First-principles data

orthorhombic Ga4Se3S [Pmc2_1], Br_Se center (site 3 of 3), 1-in-12 replacement; r²SCAN+D3(BJ); lattice constant a 3.715 Å; lattice constant b 6.441 Å; lattice constant c 16.02 Å; mean distance from the doped site to its 3 nearest neighbours 2.718 Å; change in volume per atom 0.416 %
CoTe [P4/nmm], Fe substituting for Co, 1 in 16; r²SCAN+rVV10; lattice constant a 3.708 Å; lattice constant c 6.435 Å; mean distance from the doped site to its 8 nearest neighbours 2.604 Å; change in volume per atom 6.321 %
Ti3Ga5 [Pmmm], Ta substituting for Ti (next to 8 Ga and 4 Ti), 1 in 12; r2SCAN; lattice constant a 3.821 Å; lattice constant b 3.999 Å; lattice constant c 8.109 Å; mean distance from the doped site to its 12 nearest neighbours 2.823 Å; change in volume per atom 0.268 %
LaPd2Al4Si [P4/nmm]; r2SCAN; lattice constant a 5.978 Å; lattice constant c 8.286 Å